First-principles data

According to PBEsol at r2SCAN's lattice, a N–N defect pair (N<sub>O</sub>–N<sub>O</sub>) in zinc monoxide (charge -1, Cs symmetry, local vibrational mode: the 3rd highest of 3) (remark: its lab check passed, but had no case like this; may lie within the host's longitudinal optical band) has a harmonic vibrational frequency of 589 cm^-1. At the PBEsol on HSE06 geometries level, a substitutional Ir impurity at the Si site (Ir<sub>Si</sub>) in 3C-carborundum (F-43m) (3C polytype, charge 0, spin 1/2, about Cs symmetry, nucleus: C with 4 Si at 1.88 to 1.89 Å, 4.77 Å from the atom with the most spin, mean of 2 alike, the 3rd highest in isotropic coupling's size of 4 such) (remark: probably depends on the cell's size) shows an isotropic ¹³C hyperfine coupling constant of 11.5 MHz, a ¹³C anisotropic hyperfine parameter b (A∥ = a + 2b) of 0.47 MHz and a Voronoi spin population of the atom of 0.007 electrons. At the LAK on r2SCAN geometries level, an O atom (neighbours Ga at 1.85 Å (which has 4 O), Zn at 1.99 Å (3 O), Zn at 2.07 Å (3 O), Zn at 2.10 Å (4 O); 2.45 Å from the defect) at an O vacancy (charge 0; the missing O was bonded to 1 Ga and 3 Zn; nearest metals Ga at 1.4 Å, Zn at 1.7 Å, Zn at 1.7 Å, Zn at 2.3 Å and Zn at 3.3 Å) in In-Ga-Zn oxide (amorphous, 1:1:2 metal atomic ratio) (remark: such values missed their lab check; a learned potential made the glass) shows a NQCC C_Q for ¹⁷O of -1.85 MHz and an EFG tensor asymmetry of 0.27. According to HSE06, Zn on In's site next to a vacancy of In in bixbyite In2O3 (Ia-3) (in its lowest form at each charge) (remark: the supercell may bias an open shell's anisotropy; not checked against measurements) has a minimum eigenvalue of the elastic dipole tensor P(q = -1), electron chemical potential at the VBM (positive for a defect that expands the host) of -6.6 eV, a second-largest principal value of the elastic dipole tensor P<sub>ij</sub> at q = -1 with the Fermi level at the valence band edge (positive sign for expansion) of 0.9 eV and a P<sub>1</sub> in the -1 charge state for E<sub>F</sub> = E<sub>v</sub> (elastic dipole principal values ordered P<sub>1</sub> ≥ P<sub>2</sub> ≥ P<sub>3</sub>, positive for dilatation of the crystal) of 2.9 eV.